Within GGA-PBEsol, AlB2N2P (space group I-4m2) (-1.2% uniaxial strain along [100]) is found to have a lowest ω_opt(Γ) (< 0 if imaginary) of 276.9 cm-1, a lattice thermal conductivity at 300 K, averaged over x, y and z of 78.73 W m-1 K-1, a lattice thermal conductivity κ_⊥ (normal to c) at 300 K of 88.26 W m-1 K-1 and an average lattice thermal conductivity of the isotopically pure crystal at 300 K of 81.28 W m-1 K-1.